* (112) OSc3Zr surface in P4/mmm: r2SCAN+rVV10 γ_surf 1.52 J/m²
* (001) AsCdGePSn surface in P1: r2SCAN+rVV10 γ_surf 0.73 J/m²
* CrTa2 in I4/mmm: r2SCAN+rVV10 V/N 15.7 Å3/atom
* (102) Fe15GaGe4 surface in P4/mmm: DFT-r2SCAN γ_surf 2.20 J/m²
* AgCdSb in F-43m, (100) surface: r2SCAN+rVV10 γ_surf 0.59 J/m²
* (221) Mg6Ni surface in Cmcm, non-spin-polarized: DFT-r2SCAN E_vac − EF 3.69 eV
* ilmenite-type MnGeO3 in R-3: r2SCAN+U+rVV10 magnetization M 0.00 μB/atom
* Te4Ti in P4/mcc: r2SCAN+rVV10 heat of formation -0.47 eV/atom
* Ni3O8P2 in Cmce: r2SCAN+U (on a learned potential's structures, which DFT didn't relax again where its forces were small, with any size correction from that potential's own relaxations) lowest energy barrier for long-range migration of interstitial Cu 1.595 eV
* (100) BiDy3O3 surface in C2/m: band alignment in G0W0 (on r2SCAN's bands) (remark: about 0.6 eV more on a face of like energy; 4f levels left out) E_vac − E_VBM at the G0W0 level 3.30 eV, electron affinity from one-shot GW 2.24 eV, VBO relative to Si (G_0W_0, lowest-energy facet, positive for a VBM below that of Si) -2.63 eV, G0W0 min(CBO, VBO) vs. Si -2.63 eV
* ThSbSe in P4/nmm: DFT-r2SCAN magnetization M 0.00 μB/atom
* (100) Al4O7Sn surface in C2/c: r2SCAN+rVV10 ionisation energy I at the semilocal level 6.24 eV, semi-local DFT electron affinity (EA) 2.98 eV
* AgNaO in I4/mmm: HISS theoretical electronic band gap at the HISS level 3.00 eV, theoretical HISS minimum direct gap minus fundamental gap 0.24 eV
* Ga3Hf2Sc in Imm2: DFT-r2SCAN shear elastic modulus 69 GPa, E 173 GPa
* O32SiTi15 in P1: DFT-r2SCAN ρ 4.52 g/cm3, decomposition energy (negative if stable) 67 meV/atom, E_coh per atom 6.69 eV/atom
* Ge2KN3 in Cmc21: derived from HSE06, and from the study of doping limits (r2SCAN, against HSE06's band edges) separation of the n-type and p-type Fermi-level pinning energies 2.38 eV
* ZrNb2SiC in Cmcm: DFT-r2SCAN shear elastic modulus 118 GPa, E 297 GPa
* hexagonal FeGe in P6/mmm: DFT-r2SCAN ρ 7.27 g/cm3, decomposition energy (negative if stable) 58 meV/atom, E_coh per atom 4.26 eV/atom, total DOS at the Fermi energy 0.64 per eV per atom
* GaHf2Sb3 in P-4m2: DFT-r2SCAN elongation of the equilibrium crystal shape 1, flatness of the Wulff construction 1.2, fractional area of the dominant set of symmetry-equivalent faces on the Wulff polyhedron 23.6 %, area-weighted mean surface energy from the Wulff construction 1.02 J/m², E_f of a 5 nm nanoparticle -0.333 eV/atom, ECS sphericity 0.95
* (010) CaIrO3 surface in Pnma: DFT-r2SCAN H adsorption energy (r2SCAN) -0.85 eV, r2SCAN Ead(CH3) -0.01 eV, E_ads(H) − E_ads(CH3) (r²SCAN) -0.84 eV
* HfNa2S3 in C2/m: r2SCAN+rVV10 ρ 4.38 g/cm3, decomposition energy (negative if stable) -190 meV/atom, E_coh per atom 4.77 eV/atom
* MnO3Te in Pnma, gap: HSE06, wavelength: 589, thickness: 500: r2SCAN+U with independent particles and HSE06's gap, at 589 nm n at 589 nm (for ħω < direct Eg) 2.21, Δn at 589 nm (for hν < direct Eg) 0.132
* (110) Ta3Tc surface in P4/mmm: DFT-r2SCAN E_vac − EF 4.65 eV
* alpha-GeTe in R3m: r2SCAN+D4 ρ 5.94 g/cm3, decomposition energy (negative if stable) 20 meV/atom [experiment: density = 6.19 g/cm³ (rhombohedral)]